With r²SCAN on HSE06 geometries, we obtain for Zn on Al's site next to Zn on Al's site in wurtzite AlN (P63mc) (charge +1, spin 3/2, about Cs symmetry) a total aluminum spin population of 0.01 electrons, a total nitrogen spin population of 2.78 electrons and a total zinc spin population of 0.21 electrons.
Calculations on Tc on the Al site in α-Al2O3 (R-3c) (charge -1, spin 1/2, about C3 symmetry) with DD-PBE0 on HSE06 geometries yield a total aluminum spin population of 0.02 electrons, a total oxygen spin population of 0.15 electrons and a total technetium spin population of 0.83 electrons.